VMo5Ge2 (P-4m2); DFT-PBEsol; lowest optical phonon at the zone centre (negative if imaginary): 146.1 cm⁻¹; resistivity from phonons at 300 K (in the basal plane): 20.05 μΩ cm; resistivity from phonons at 300 K (along c): 21.26 μΩ cm; electron-phonon coupling constant λ: 0.470; electrons' mean free path at 300 K: 5.392 nm
BTeF (R3m); rev-vdW-DF2; lowest optical phonon at the zone centre (negative if imaginary): 181.3 cm⁻¹
MoNi6Zn (P4/mmm); DFT-HSE06; lowest optical phonon at the zone centre (negative if imaginary): 140.2 cm⁻¹
Mg<sub>2</sub>HgZnTe<sub>4</sub> (#115); DFT-r2SCAN; lowest optical phonon at the zone centre (negative if imaginary): 23.71 cm⁻¹; mean lattice thermal conductivity at 300 K: 1.909 W/(m K); lattice thermal conductivity across the c axis at 300 K: 2.374 W/(m K); lattice thermal conductivity along the c axis at 300 K: 0.980 W/(m K); mean lattice thermal conductivity at 300 K with a single isotope of each element: 1.954 W/(m K)
Zr<sub>4</sub>PdPt<sub>3</sub>Ge<sub>4</sub> (#215); DFT-HSE06; lowest optical phonon at the zone centre (negative if imaginary): 105.2 cm⁻¹
NiCu<sub>2</sub> (#139); EAM (force field); lowest optical phonon at the zone centre (negative if imaginary): 154.6 cm⁻¹
AgH<sub>4</sub>MoNO<sub>4</sub> (#82); PET-OMAD-S+D3(BJ) (machine-learned potential); lowest optical phonon at the zone centre (negative if imaginary): -175.6 cm⁻¹
W<sub>6</sub>PtAg (#200); PET-OMAD-S (machine-learned potential); lowest optical phonon at the zone centre (negative if imaginary): 71.10 cm⁻¹
ZnSnCl<sub>6</sub> (#148); DFT (LDA); lowest optical phonon at the zone centre (negative if imaginary): 71.17 cm⁻¹
Hf3TiRh4P4 (P-43m); DFT-HSE06; lowest optical phonon at the zone centre (negative if imaginary): 113.5 cm⁻¹
LiBeP (R-3m); DFT-PBEsol; lowest optical phonon at the zone centre (negative if imaginary): 123.8 cm⁻¹; mean electronic relative permittivity: 7.806; long-wavelength refractive index (mean over directions): 2.794; birefringence (extraordinary less ordinary index): -0.095
A15 niobium-tin, -1% uniaxial strain along [111]; DFT-r2SCAN; lowest optical phonon at the zone centre (negative if imaginary): 73.75 cm⁻¹
Cu<sub>3</sub>Ti (#225); DFT-HSE06; lowest optical phonon at the zone centre (negative if imaginary): 147.6 cm⁻¹
BaPbLu<sub>4</sub>O<sub>8</sub> (#38), -1.5% biaxial strain in the (001) plane; DFT-PBEsol; lowest optical phonon at the zone centre (negative if imaginary): 27.71 cm⁻¹; mean electronic relative permittivity: 5.043; long-wavelength refractive index (mean over directions): 2.246
CaAg<sub>2</sub>Te<sub>2</sub> (#164); DFT-PBEsol; lowest optical phonon at the zone centre (negative if imaginary): 44.70 cm⁻¹
Tl<sub>3</sub>In<sub>2</sub>Cl<sub>2</sub>Br<sub>3</sub> (#8), +1.2% biaxial strain in the (001) plane; DFT-r2SCAN; lowest optical phonon at the zone centre (negative if imaginary): 24.61 cm⁻¹
magnesium cyanamide (#166), +0.75% shear strain between [11-20] and [1-100]; DFT-r2SCAN; lowest optical phonon at the zone centre (negative if imaginary): 258.9 cm⁻¹; mean electronic relative permittivity: 3.208; long-wavelength refractive index (mean over directions): 1.791
Ni<sub>3</sub>Co (#221), on the lattice of Ni3Sn; HISS (remark: doubtful: the run may have ended in a false, metastable or unconverged electronic or spin state); lowest optical phonon at the zone centre (negative if imaginary): 187.1 cm⁻¹
BaPdHgIn (#160); DFT (LDA); lowest optical phonon at the zone centre (negative if imaginary): 47.95 cm⁻¹
BeMgSn2P4 (I-42m), on the lattice of BeMgSn2As4; DFT-r2SCAN; lowest optical phonon at the zone centre (negative if imaginary): 95.02 cm⁻¹
Pb<sub>2</sub>CdSnTe<sub>4</sub> (#160), +1% uniaxial strain along [0001]; DFT-PBEsol; lowest optical phonon at the zone centre (negative if imaginary): 42.56 cm⁻¹
Lu<sub>2</sub>B<sub>3</sub>C (#44); PET-OMAD-S (machine-learned potential); lowest optical phonon at the zone centre (negative if imaginary): 160.7 cm⁻¹
BaCaBiPO<sub>6</sub> (#146); DFT-PBEsol; lowest optical phonon at the zone centre (negative if imaginary): 122.6 cm⁻¹; mean electronic relative permittivity: 5.241; long-wavelength refractive index (mean over directions): 2.289; birefringence (extraordinary less ordinary index): -0.100
potassium tellurate (#139); DFT-PBEsol; lowest optical phonon at the zone centre (negative if imaginary): 129.9 cm⁻¹; mean electronic relative permittivity: 3.607; long-wavelength refractive index (mean over directions): 1.899; birefringence (extraordinary less ordinary index): -0.175